DFT results

a-InGaZnO₄ at a low density of 5.53 g/cm³, O atom (bonded to 2 In, 1 Ga and 1 Zn at 1.84 to 2.65 Å), quenched, defect-free, sample ID 6
functional: LAK on r2SCAN geometries
remark: such values missed their lab check; a learned potential made the glass
quadrupole coupling C_Q of ¹⁷O: 1.83 MHz